Within PET-OMAD-S (machine-learned potential), CuGePS (space group R3m) (+2.25% [11̄00]/[112̄0] shear strain) is found to have a lowest zone-centre optic mode frequency (negative when imaginary) of 65.76 cm⁻¹.
Within GGA-PBEsol, SrCaPd₂O₆ (space group Amm2) is found to have a K0 of 152 GPa.
Within PET-OMat-S (machine-learned potential), B₄N₂PAs (space group P3m1) is found to have a stiffness matrix element C44 of 141.5 GPa, a Poisson's ratio (Hill) of 0.234, a Vickers hardness predicted by an empirical model of 18.77 GPa, an aggregate compressional wave velocity VP of 9.504 km s⁻¹, a transverse acoustic velocity vT in polycrystalline form of 5.598 km s⁻¹ and a Debye temperature from elastic constants of 879.2 K.
Within r²SCAN, Cs₂GeCl₅I (space group I4mm) ((110) biaxial strain, ε = +0.75%) (remark: without LO-TO splitting) is found to have a highest Γ-point phonon frequency of 297 cm⁻¹.
Ba2MnZn2As2O2 (space group I4/mmm) (-0.5% biaxial strain in the (001) plane) was studied in r²SCAN, where its lowest zone-centre optic mode frequency (negative when imaginary) equals 62.67 cm⁻¹.
Within SevenNet-l3i5 (machine-learned potential), Pd₄SiGe₃ (space group Pmm2) (remark: without LO-TO splitting) is found to have a highest Γ-point phonon frequency of 314 cm⁻¹.
IrSbTe (space group P2₁3) was studied in r²SCAN, where its mass per unit volume equals 10.94 g/cm^3, its mean nearest-neighbour distance equals 2.667 Å, its unit-cell parameter a equals 6.447 Å and its avg. NN distance at the Te site (4 neighbors) equals 2.717 Å. In experiments on it, the density is 11.2 g/cm³ (pyrite type, 298 K, ordered, X-ray density) and a = 6.397 Å (pyrite type, 298 K, ordered).
Within r2SCAN+rVV10, nickel(II) sulfide (NiS) (space group R3̄m) is found to have a N(E) within ~0.2 eV of EF of 0.709 states/eV per atom and a mean Fermi speed of 4.104 10⁵ m/s.
GaAl₅SbAs₅ (space group P3m1) ((0001) biaxial strain, ε = -1.5%) was studied in HSE, where its calculated E_gap equals 1.02 eV.
Within PET-MAD-S 1.6+D3(BJ) (machine-learned potential), KLi₂VSe₄ (space group I4̄2m) is found to have a K0 of 28 GPa.
α-Zr (space group P63/mmc) was studied in r²SCAN, where its bulk resistivity × MFP, c direction equals 11.90 10⁻¹⁶ Ω m².
W₂Ti₂S₇Se (space group P3m1) ((0001) biaxial strain, ε = +3%) was studied in OFR2, where its N(E) within ~0.4 eV of EF equals 0.310 states/eV per atom.
CoCuAg₈ (space group Cmmm) (same cell size and shape as CoCuPt₈) was studied in HSE (remark: doubtful), where its N(E) within ~0.2 eV of EF equals 0.209 states/eV per atom.
Mg2Sc2Cu (space group I4/mmm) (-1% uniaxial strain along [100]) was studied in GGA-PBEsol, where its N(E) within ~0.2 eV of EF equals 0.896 states/eV per atom.
GaAl₄As₃Bi₂ (space group R3m) was studied in PET-OMAD-S (machine-learned potential), where its cell volume per atom equals 26.1 Å3/atom.
TaZrCrRu (space group P4mm) was studied in DFT-LDA (remark: doubtful: it includes the strain energy of another functional's geometry), where its ΔEf equals -0.20 eV atom⁻¹.
Hf₂WAl₃ (space group R3̄m) was studied in r²SCAN, where its calculated E_gap equals 0.00 eV.
Within DFT-LDA, CdAl2 (space group Fm-3m) is found to have a ΔEf of 0.20 eV atom⁻¹.
Within HISS, Zr₂ZnIn (space group Pmmm) is found to have a cell volume per atom of 20.2 Å3/atom.
Ti₄CuInN₂ (space group P6̄m2) was studied in DFT-LDA, where its cell volume per atom equals 12.7 Å3/atom.
Within r²SCAN, InAl2AsP2 (space group P3m1) is found to have a directionally averaged hole effective mass (harmonic mean) of 0.287 m_e.
Within SCAN+rVV10, Tl2VF6 (space group Fm-3m) (-0.8% uniaxial strain along [111]) (remark: doubtful: the average over energy may be far from the value at the Fermi level itself, and can even change the other way) is found to have a N(E) within ~0.2 eV of EF of 0.872 states/eV per atom.
Within HSE, CaCo₂O₆ (space group P3̄1m) (remark: doubtful: the cells may be in different spin or electronic states, so their differences needn't come from the stated change) is found to have a N(E) within ~0.2 eV of EF of 0.136 states/eV per atom and a maximum spin magnetic moment on a single atom of 1.056 μB.
Within DFT-LDA, CsZnAgSe₂ (space group Cmme) is found to have a cell volume per atom of 27.0 Å3/atom.
TiRuIrAl (space group F4̄3m) was studied in DFT-LDA, where its K0 equals 260 GPa.
Within HSE, CdZnGe₂Sb₄ (space group I4̄) is found to have a cell volume per atom of 30.1 Å3/atom.
BaMg2InGa (space group I4mm) was studied in GGA-PBEsol, where its intrinsic resistivity at 300 K equals 18.9 uOhm cm.
Within DFT-LDA, calcium stannate (CaSnO₃) (space group C2/m) is found to have a calculated minimum vertical band gap of 2.243 eV.
Within HSE06+BSE, Ba₂TiZrO₆ (space group Amm2) is found to have an electron–hole binding energy of the lowest direct excitonic state of 0.807 eV and a refractive index at λ = 589 nm from the Bethe–Salpeter equation of 2.230.
Within SevenNet-l3i5 (machine-learned potential), Pt₂Pd₃ (space group I4/mmm) is found to have a K0 of 193 GPa.
Co₃Ni (space group Pm3̄m) (under an applied pressure of 4.5 GPa) was studied in GGA-PBEsol, where its lowest zone-centre optic mode frequency (negative when imaginary) equals 191.9 cm⁻¹.
Within GGA-PBEsol, GaSb₄P₂As₃ (space group Imm2) is found to have a lowest zone-centre optic mode frequency (negative when imaginary) of -32.54 cm⁻¹.